GGA-PBE gives LiScI4 [C2] a heat of formation of -1.19 eV per atom. r²SCAN+D4 predicts that monoclinic C$_{6}$N$_{4}$Cl$_{4}$ [#12] has a net spin moment of 0.00 Bohr magnetons per atom. the RPA on formation and cohesion (on PBEsol's orbitals) predicts that orthorhombic MoTi$_{2}$Ge$_{6}$ [#21] has a cohesive energy E$_{coh}$ from ACFDT-RPA of 4.47 eV per atom. r²SCAN predicts that NaFeGeF7 [Imma] has a calculated E$_{g}$ of 1.46 eV. r²SCAN predicts that orthorhombic Mo$_{2}$NaO$_{6}$ [#63] has a mass per unit volume of 4.54 g cm⁻³, an energy above the convex hull of competing phases of 62 meV atom⁻¹, an E$_{coh}$ of 5.37 eV per atom and a N(E$_{F}$) of 0.15 per eV per atom. GGA-PBE predicts that rock salt sodium fluoride [#225] has a modulus of elasticity in shear of 29.5 GPa and a modulus of elasticity in tension of 73 GPa. In the lab, it shows a shear modulus of 31.4 GPa and a Young's modulus of 76 GPa. GGA-PBE gives orthorhombic Al$_{4}$NiSc [#63] a mass per unit volume of 3.58 g cm⁻³, an energy above the convex hull of competing phases of 29 meV atom⁻¹, an E$_{coh}$ of 4.27 eV per atom and a N(E$_{F}$) of 0.35 per eV per atom. r²SCAN with spin-orbit coupling in second variation gives rhombohedral FeCdBi$_{2}$O$_{6}$ [#146] an orbital contribution μ$_{L}$ to the moment of the most magnetic atom in r²SCAN of 0.013 μ_B. r²SCAN predicts that rhombohedral NbNi$_{2}$LiO$_{6}$ [#146] has a mass per unit volume of 5.27 g cm⁻³, an energy above the convex hull of competing phases of 82 meV atom⁻¹ and an E$_{coh}$ of 5.29 eV per atom. GGA-PBE predicts that orthorhombic Ni$_{3}$NbCa$_{2}$Sb$_{3}$ [#44] has a heat of formation of -0.56 eV per atom. r²SCAN+rVV10 gives trigonal NeTl$_{2}$Ca$_{3}$O$_{4}$ [#164] an energy above the convex hull of competing phases of 17 meV atom⁻¹. r²SCAN predicts that monoclinic Cr$_{2}$Y$_{2}$C$_{3}$ [#12] has a volume of 13.5 A^3/atom. r²SCAN gives GaAl3O6 [R-3] a mass per unit volume of 4.66 g cm⁻³, an energy above the convex hull of competing phases of 13 meV atom⁻¹ and an E$_{coh}$ of 6.06 eV per atom. HSE06+D3 predicts that monoclinic (C$_{4}$H$_{8}$O$_{2}$)(Cl$_{2}$) [#12] has a net spin moment of 0.00 Bohr magnetons per atom. r²SCAN gives SrEuNb2O6 [Imm2] a volume of 13.0 A^3/atom. r²SCAN with spin-orbit coupling predicts that monoclinic GaBiO$_{3}$ [#8] has an α$_{R}$ (CBM, r2SCAN) of 0.36 eV Å, a uniaxial spin fraction at the CB edge (r2SCAN) of 77 %, a r²SCAN-calculated overall uniaxial share of spin polarisation at the conduction band edge of 77 % and a valley splitting at the valence band maximum (r2SCAN) of 0.000 meV.